First-principles data

Calculations on the (110) facet of Pd5Fe3 (P4/mmm, #123) (5.7 Å film) with r2SCAN (remark: doubtful) yield a degree of spin polarisation around EF of -69.54 %. Calculations on RhCrV4 (P2/m, #10) with AM05 yield a computed Eg of 0.00 eV. With HSE06, we obtain for carbon on the nitrogen site (C_N) in H6AsNO4 (I-42d, #122) (1 in 4) (remark: doubtful: the cell's symmetry or starting geometry may have kept it from a lower structure) a computed widest DOS gap near the Fermi level EF of 5.129 eV, a computed occupied-unoccupied gap of 0.000 eV and a highest spin moment of any atom of 0.221 μ_B. Calculations on bromine on the selenium site (Br_Se) in ZnMgSeTe (R3m, #160) (1 in 16) with r²SCAN+D3(BJ)-ATM (remark: doubtful) yield a substitution energy of 1.61 eV. Calculations on the (001) facet of MgBaS2 (Pnma, #62) (6.9 Å film) with r2SCAN yield a valence band maximum below the vacuum level of 5.91 eV. With HSE06, we obtain for indium on the tin site (In_Sn) (next to 2 S and 4 Se) in Sn2Pb4S3Se3 (P1, #1) (1 in 4) (remark: doubtful: it includes the strain energy of another functional's geometry) a substitution energy of 0.15 eV. Calculations on WTaTi (P3m1, #156) with SevenNet-0 (machine-learned potential) yield a volume of 17.0 Å^3/atom. With HSE06, we obtain for the (10-10) facet of Na2KCsTe2 (P-3m1, #164) (9.3 Å film) an E_vac − E_CBM of 2.30 eV. Calculations on Al2Ag2Ba (P4/nmm, #129) with PBEsol yield a volume of 22.8 Å^3/atom. With PBEsol, we obtain for the (100) facet of Au6PdMg (I4/mmm, #139) (8.0 Å film) a N(E) within ~0.2 eV of EF of 0.325 states/eV per atom. Calculations on PtRh2 (P-3m1, #164) with PBEsol+DMFT yield a largest lasting magnetic moment of any d shell in the paramagnetic regime of 0.176 μ_B, a largest instantaneous d-electron local moment of 1.315 μ_B and a quasiparticle mass renormalisation of 1.186. Calculations on aluminum on the silicon site (Al_Si) in CoCs2SiO4 (Cmc21, #36) (1 in 4) with HSE06 yield a total spin moment per cell of 13 μ_B and a highest spin moment of any atom of 2.995 μ_B. Calculations on a neutral Au vacancy (site 1 of 2) in Zr3Ti3Au2 (Pmm2) (32-atom cell) with r2SCAN yield an average outward relaxation of the first-neighbor shell around the defect of 0.040 Å and a maximum atomic displacement in the host lattice of 0.132 Å. With HSE06, we obtain for the (100) facet of ZnLiKTe2 (C2/m, #12) (12.0 Å film) an E_vac − E_CBM of 2.27 eV. Calculations on the (100) facet of europium dicarbide (I4/mmm, #139) (5.7 Å film) with r2SCAN yield a N(E) within ~0.2 eV of EF of 0.832 states/eV per atom, a degree of spin polarisation around EF of 83.43 % and a highest spin moment of any atom of 6.780 μ_B. With PBEsol, we obtain for the (110) facet of Sn4CdTe5 (I4, #79) (7.0 Å film) an E_vac − E_CBM of 3.83 eV. Calculations on the (100) facet of RhFe5 (C2/m, #12) (17.2 Å film) with r2SCAN yield a work function of 3.71 eV. With MACE-MPA-0 (machine-learned potential), we obtain for the (110) surface of TiTaW2 (F-43m) (6.7 Å film) a surface formation energy of 2.52 J/m^2. With GAM, we obtain for a neutral iridium vacancy defect (Vac_Ir) in Ir2SrB2 (Fddd, #70) (30-atom cell, from the pure elements) (remark: doubtful: it includes the strain energy of another functional's geometry) an E_f of 3.17 eV. With HSE06, we obtain for indium on the silicon site (In_Si) (site 2 of 7) in Ge7Si7C2 (P1, #1) (1 in 14) a computed occupied-unoccupied gap of 0.000 eV. With PBEsol, we obtain for the (110) facet of Al5Ni4Ru (P4/mmm, #123) (4.1 Å film) a N(E) within ~0.2 eV of EF of 0.657 states/eV per atom. With r2SCAN, we obtain for the (0001) surface of MoPt3Ni3 (P63/m) (10.7 Å film) a N(E) within ~0.2 eV of EF of 0.894 states/eV per atom. With HLE16, we obtain for the (010) facet of ZrKSe2F (P21/m, #11) (5.7 Å film) an E_vac − E_CBM of 5.08 eV. With r2SCAN, we obtain for ZrSr3Ba3O8 (C2/m, #12) an average distance from Sr to its 6 nearest neighbors of 2.630 Å and an average distance from Ba to its 6 nearest neighbors of 2.671 Å. With BEEF-vdW, we obtain for a neutral oxygen interstitial defect (O_i) in Cd3PbS4 (Pm, #6) (32-atom cell, from the pure elements) (remark: doubtful: it includes the strain energy of another functional's geometry) an E_f of 0.36 eV. With r2SCAN, we obtain for a neutral cadmium vacancy defect (Vac_Cd) in Cd2SSe (I41/amd, #141) (32-atom cell) an average outward relaxation of the first-neighbor shell around the defect of 0.101 Å and a maximum atomic displacement in the host lattice of 0.172 Å. With PBEsol, we obtain for the (001) facet of InKS (Cmcm, #63) (12.0 Å film) a valence band maximum below the vacuum level of 3.74 eV. Calculations on the (001) facet of CoTi (Cmcm, #63) (6.0 Å film) with HSE06 yield a work function of 4.34 eV. With PBEsol, we obtain for a neutral Te-on-Sb antisite (site 1 of 2) in Ba8Sb5Te (I-4) (28-atom cell) (remark: doubtful: the average over energy may be far from the value at the Fermi level itself, and can even change the other way) a N(E) within ~0.4 eV of EF of 0.575 states/eV per atom. Calculations on platinum on the iridium site (Pt_Ir) (site 2 of 3) in GaIr3La4 (Pmm2, #25) (1 in 12) with HSE06 yield a N(E) within ~0.4 eV of EF of 0.514 states/eV per atom. With LDA, we obtain for a neutral palladium-on-bromine antisite (Pd_Br) in PdK5O2Br (P4/mmm, #123) (36-atom cell) a total spin moment per cell of 1 μ_B and a highest spin moment of any atom of 0.121 μ_B. Calculations on a neutral polonium vacancy defect (Vac_Po) in a sheet of RhPoBr (36-atom cell, from the pure elements) with LDA (remark: doubtful: it includes the strain energy of another functional's geometry) yield an E_f of 2.81 eV.